crystal	system	method	remark	highest stable charge state [e]
aluminum nitride	lithium-on-aluminum substitution	HSE06	a charge may not be stable	4